DFT results

Ta-Pd compound TaPd (space group No. 129)
functional: DFT-r2SCAN
magnetization M: 0.0 μ_B/atom

hexagonal MnTe(10-12)/orthorhombic Cu2MgSiS4(110) interface
functional: r²SCAN+rVV10
W_sep: 0.417 J/m^2
closest atomic contact across the interface: 2.56 Å
interface dipole Δ: -0.230 eV

C2/c Y2MoO6(100) on Pm-3m SrTiO3(100)
functional: r²SCAN+rVV10
W_sep: 1.39 J/m^2
closest atomic contact across the interface: 1.99 Å
interface dipole Δ: 0.0831 eV

MgxZn1−xO (x = 0.25)–MgxZn1−xO (x = 0.375) heterointerface, coherently strained to (0001)-oriented GaN
functional: HSE06 with spin–orbit coupling
remark: this method failed a lab check: barrier for holes
valence band offset E_v(Mg0.25Zn0.75O) − E_v(Mg0.375Zn0.625O): 0.126 eV